* ordered PdSi₀.₂₅Ge₀.₇₅ (space group I4mm, no. 107): DFT-PBE density of states N(E) averaged over approximately EF ± 0.2 eV 0.259 states/eV per atom
* CuPt-ordered InAs₀.₅Sb₀.₅ (space group R3m, no. 160): DFT-r2SCAN (remark: doubtful) density of states N(E) averaged over approximately EF ± 0.2 eV 0.015 states/eV per atom
* cubic Laves phase Be₂Cu: DFT (LDA) density of states N(E) averaged over approximately EF ± 0.2 eV 0.154 states/eV per atom
* ordered Hf₀.₈Ti₀.₂N (space group R-3m, no. 166): optB88-vdW density of states N(E) averaged over approximately EF ± 0.2 eV 0.342 states/eV per atom
* HfTi₂NiSi₄ (space group Pm, no. 6), +1.5% biaxial strain in the (100) plane, other dimensions held: DFT-PBEsol density of states N(E) averaged over approximately EF ± 0.2 eV 0.597 states/eV per atom, E(ε) − E(0) 6.096 meV atom⁻¹, ⟨σ∥⟩ (tension positive) 4.467 GPa
* ZrMoC₂ (space group P4/mmm, no. 123): DFT (LDA) density of states N(E) averaged over approximately EF ± 0.2 eV 0.433 states/eV per atom, avg. Fermi velocity vF 6.171 10⁵ m/s
* ordered MnS₀.₅Se₀.₅ (space group P-6m2, no. 187), at 4 GPa: DFT-PBEsol density of states N(E) averaged over approximately EF ± 0.2 eV 0.691 states/eV per atom, avg. Fermi velocity vF 3.130 10⁵ m/s, spin polarisation of the electronic states near the Fermi level -23.91 %, highest spin magnetic moment among all atomic sites 2.019 μB
* NiPdSi₂ (space group P2₁/m, no. 11): DFT-PBE density of states N(E) averaged over approximately EF ± 0.2 eV 0.353 states/eV per atom
* Mo₃CrN₄ (space group P2/m, no. 10), +3% biaxial strain in the (001) plane, other dimensions held: revPBE (remark: doubtful) density of states N(E) averaged over approximately EF ± 0.2 eV 0.566 states/eV per atom
* Cu₅AuSn₂ (space group Amm2, no. 38): DFT-r2SCAN density of states N(E) averaged over approximately EF ± 0.2 eV 0.247 states/eV per atom
* RuCoNiSi6 (space group P3m1), +2% uniaxial strain along [1-100]: DFT-r2SCAN density of states N(E) averaged over approximately EF ± 0.2 eV 0.308 states/eV per atom
* InBSbAs (space group P3m1, no. 156): DFT-PBE density of states N(E) averaged over approximately EF ± 0.2 eV 0.058 states/eV per atom
* CrSSe (space group P3m1, no. 156), -1.5% biaxial strain in the (0001) plane: rev-vdW-DF2 density of states N(E) averaged over approximately EF ± 0.2 eV 0.587 states/eV per atom, avg. Fermi velocity vF 3.118 10⁵ m/s, spin polarisation of the electronic states near the Fermi level 80.87 %, highest spin magnetic moment among all atomic sites 2.324 μB, E(ε) − E(0) 3.765 meV atom⁻¹, ⟨σ∥⟩ (tension positive) -2.063 GPa
* WTiS2Se2 (space group P3m1): r2SCAN+rVV10 density of states N(E) averaged over approximately EF ± 0.2 eV 0.297 states/eV per atom
* HfVSe4, sheet, on the lattice of HfVS4: DFT-PBE density of states N(E) averaged over approximately EF ± 0.2 eV 0.467 states/eV per atom, spin polarisation of the electronic states near the Fermi level 49.72 %, highest spin magnetic moment among all atomic sites 1.045 μB
* TiN: LDA (VWN) density of states N(E) averaged over approximately EF ± 0.2 eV 0.404 states/eV per atom, avg. Fermi velocity vF 7.291 10⁵ m/s